DFT results

With HSE, we obtain for K₉Ba₉Sb₈Te (R3m) (far pair) (remark: doubtful: the k-mesh, or the interpolation on it, may be too coarse) a calculated maximum gap around the Fermi energy of 1.014 eV.
With SCAN+rVV10, we obtain for Pt3Cu2 (R-3m) a density of states N(E) averaged over approximately E_F ± 0.4 eV of 0.789 states/eV per atom.
Calculations on neutral interstitial Ag in Ag₃GaBi₃S₈ (R3̄m) (30-atom cell) with HSE yield a density of states N(E) averaged over approximately E_F ± 0.4 eV of 0.188 states/eV per atom.
With r²SCAN, we obtain for a Cu dopant on a Rh site (next to 4 Ir and 8 Rh) in IrRh₆Zn (P4/mmm) (1 in 24) a density of states N(E) averaged over approximately E_F ± 0.4 eV of 0.947 states/eV per atom.